Computed values

Q: What does r²SCAN+D3(BJ)-ATM give for a C(As) center in In4P2AsSb [I-4] (site fraction 1/5)?
A: The calculated maximum bandgap in the neighbourhood of the Fermi energy is 0.465 eV and the calculated HOMO-LUMO energy gap ΔEHL is 0.000 eV.

Task: estimate the DFT-LDA result for Cd5HgS3TeSe2 [Cm] (remark: doubtful: it includes the strain energy of another functional's geometry).
Answer: mixing energy relative to Cd5HgS3Te3 and Cd5HgS3Se3 in the Cm structure 8.866 meV/atom

Task: estimate the HSE06 hybrid DFT result for a (010) slab of LiCaBi [Pnma] (11.7 Å thick) (remark: doubtful: it includes the strain energy of another functional's geometry).
Answer: surface energy 0.7 J m⁻²

Q: What does HISS give for a (100) slab of MgCu2GeSe4 [I-42m] (14.3 Å thick)?
A: The calculated energy band gap is 1.7 eV.

Task: estimate the MACE-MPA-0 (machine-learned potential) result for a (110) slab of YCuP [I41md] (4.1 Å thick).
Answer: surface energy 1.2 J m⁻²

Q: What does HSE06 hybrid DFT give for the (100) surface of SrNiAs2 [Cmcm] (8.7 Å film)?
A: The calculated energy band gap is 0.0 eV.

Q: What does r²SCAN+D3(BJ) give for ordered Zr0.75Ti0.25Se2 [P-3m1]?
A: The D_calc is 5.363 g/cm³, the average distance from each atom to its closest neighbor is 2.624 Å, the a is 7.461 Å, the c-axis length is 6.123 Å, the mean interatomic distance between titanium and its 6 nearest neighbouring atoms is 2.586 Å and the mean interatomic distance between zirconium and its 6 nearest neighbouring atoms is 2.680 Å.

Task: estimate the DFT (PBEsol) result for a neutral Va(Co) center (next to 6 Co and 6 Ni) in Co5Ni4 [I4/mmm] (27-site supercell).
Answer: avg. 1NN radial relaxation around the defect (+ outward, − inward) -0.007 Å and max. displacement of host atoms 0.021 Å

Q: What does HSE06 hybrid DFT give for a (100) slab of Si2CGe [Fmm2] (5.2 Å thick)?
A: The calculated energy band gap is 0.7 eV.

Q: What does DFT (PBEsol) give for a (10-10) slab of CeCuAl [P-62m] (5.9 Å thick)?
A: The average distance from each atom to its closest neighbor is 2.652 Å, the slab thickness between the outermost nuclei is 4.853 Å and the shortest interatomic distance d_min is 2.561 Å.

Task: estimate the HSEsol result for a (100) slab of TaFe2Pt [I-4m2] (5.6 Å thick).
Answer: WF 4.7 eV

Task: estimate the HSE06 hybrid DFT result for a Co(Pt) center in FrPtF6 [R-3m] (site fraction 1/4).
Answer: net spin magnetisation per cell 5 μB and maximum atom-resolved spin moment 1.686 μB

Q: What does r²SCAN+D3(BJ) give for Ag5F3Br2 [C2/m]?
A: The calculated maximum bandgap in the neighbourhood of the Fermi energy is 0.548 eV and the calculated HOMO-LUMO energy gap ΔEHL is 0.548 eV.

Task: estimate the DFT (PBEsol) result for a neutral Ag(i) center in Ag4Zn2Al [Cmmm] (28-atom host supercell, chemical potentials taken from the elemental phases) (remark: doubtful: the cells may differ in a second way, such as a distortion that only some of them made, so their differences needn't come from the stated change).
Answer: ΔEf -0.6 eV

Q: What does DFT (PBEsol) give for Sc4PtNi3 [R-3m]?
A: The enthalpy of formation is -0.7 eV atom⁻¹.

Task: estimate the OFR2 result for a neutral Va(Al) center in TaWMo4Al2 [R-3m] (32-site supercell).
Answer: density of electronic states g(E) within roughly 0.4 eV on either side of the Fermi level 0.640 states/eV per atom

Task: estimate the HSE06 hybrid DFT result for a (110) slab of VGaO3 [Cmcm] (9.0 Å thick) (remark: not the ground state; doubtful: the cell's symmetry or starting geometry may have kept it from a lower structure).
Answer: surface energy 2.2 J m⁻²

Q: What does SevenNet-0 (machine-learned potential) give for Co3ZnGa2 [P4/mmm]?
A: The G_VRH is 56.48 GPa, the E_VRH is 153.2 GPa, the C11 is 209.1 GPa, the C12 is 165.3 GPa, the C13 is 162.2 GPa and the C33 is 206.4 GPa.

Task: estimate the r²SCAN+D3(BJ)-ATM result for V4AuC2S [P-6m2].
Answer: density of electronic states g(E) within roughly 0.2 eV on either side of the Fermi level 0.668 states/eV per atom

Q: What does vdW-DF3-opt2 give for a neutral Va(Au) center in Ba2AuCu [Amm2] (24-atom host supercell, chemical potentials taken from the elemental phases) (remark: doubtful: it includes the strain energy of another functional's geometry)?
A: The ΔEf is 1.8 eV.

Task: estimate the r²SCAN+rVV10 result for an As(Ni) center in CuAl2-type Ta2Ni [I4/mcm] (site fraction 1/8).
Answer: density of electronic states g(E) within roughly 0.4 eV on either side of the Fermi level 0.774 states/eV per atom

Q: What does r²SCAN+SOC give for a F(C) center (next to 6 Ta) in Ta3Ti2V2C7 [R-3m] (with 14.3% fluorine)?
A: The density of electronic states g(E) within roughly 0.4 eV on either side of the Fermi level is 0.390 states/eV per atom.

Task: estimate the DFT (PBEsol) result for Ti2Co7 [Fmmm].
Answer: bulk modulus 212 GPa

Q: What does r²SCAN-L give for Cd substituting for Pd (6-fold site) in BaPd5 [P6/mmm] (1 in 30)?
A: The density of electronic states g(E) within roughly 0.4 eV on either side of the Fermi level is 0.832 states/eV per atom.